Simulation summary

MnAlSi [P4/nmm, no. 129]
functional: r2SCAN+rVV10
shear modulus μ: 160 GPa
Young's modulus E: 375 GPa

BaCu6O4 [Pbcn, no. 60]
functional: r2SCAN+U
shear modulus μ: 9 GPa
Young's modulus E: 25.7 GPa

SiC [Pmn21, no. 31]
functional: r2SCAN
shear modulus μ: 188 GPa
Young's modulus E: 440 GPa
experimental value: SiC (phase not stated): shear modulus = 168 GPa (298 K), Young's modulus = 450 GPa (ceramic, 298 K)

Y2Cu3Ga5 [P4mm, no. 99]
functional: PBEsol
shear modulus μ: 45 GPa
Young's modulus E: 118 GPa

RbCu3O2 [P-3m1, no. 164]
functional: r2SCAN+U
shear modulus μ: 10 GPa
Young's modulus E: 25 GPa

SnSb4As3 [P-3m1]
functional: r2SCAN
shear modulus μ: 19 GPa
Young's modulus E: 48 GPa

Na2VHO2 [C2/m, no. 12]
functional: r2SCAN+U
shear modulus μ: 58 GPa
Young's modulus E: 142 GPa

FeAl2Si2 [C2/m]
functional: r2SCAN
shear modulus μ: 63 GPa